DFT results

Sn2HfZrO6 (P4/mmm); GGA-PBEsol (remark: doubtful); hole mass (harmonic mean over directions): 0.376 m_e
Zr2HfO6 (P-3m1); rSCAN; hole mass (harmonic mean over directions): 0.716 m_e
TiZr2HfO8 (Pm), +2.4% equibiaxial strain in (001), other strain components zero; GGA-PBEsol (remark: doubtful); hole mass (harmonic mean over directions): 1.727 m_e
Pb2ZrHfO6 (R3m); GGA-PBE (remark: doubtful); hole mass (harmonic mean over directions): 0.931 m_e
Cd2Mg2Te3Se (C2); GGA-PBEsol; hole mass (harmonic mean over directions): 0.281 m_e
ZnCd3S2Se2 (Cmm2); GGA-PBE; hole mass (harmonic mean over directions): 0.253 m_e
PSN (Amm2); GGA-PBEsol; hole mass (harmonic mean over directions): 0.573 m_e; shear modulus (Hill average): 48.79 GPa; Young's modulus (Hill average): 127.3 GPa; Poisson's ratio (Hill average): 0.304; longitudinal speed of sound in a polycrystal: 4.698 km/s
SnSiO4 (P2), +2% biaxial strain in the (001) plane; GGA-PBE (remark: doubtful); hole mass (harmonic mean over directions): 7.369 m_e
Ca2TiSiO6 (P4/mmm); GGA-PBE (remark: doubtful); hole mass (harmonic mean over directions): 1.081 m_e
AlGa4InP6 (P3m1); r²SCAN; hole mass (harmonic mean over directions): 0.356 m_e
HfAl2PbO6 (Imm2); RPBE; hole mass (harmonic mean over directions): 1.273 m_e
GaY2H9 (P-3m1); revPBE; hole mass (harmonic mean over directions): 0.622 m_e
Zn2MgSe3 (Imm2), +1.5% axial strain in the [001] direction; r²SCAN; hole mass (harmonic mean over directions): 0.387 m_e; energy relative to the unstrained cell: 0.666 meV/atom; uniaxial stress, positive in tension: 0.672 GPa
Sn5CdS6 (Pm), (010) in-plane biaxial strain of -0.75%; LDA; hole mass (harmonic mean over directions): 0.308 m_e
Al4P3Sb (Cm); WC; hole mass (harmonic mean over directions): 0.279 m_e
TiSiC2 (R3m); r²SCAN; hole mass (harmonic mean over directions): 1.371 m_e; shear modulus (Hill average): 77.23 GPa; Young's modulus (Hill average): 204.2 GPa; elastic constant C11: 360.4 GPa; elastic constant C12: 107.9 GPa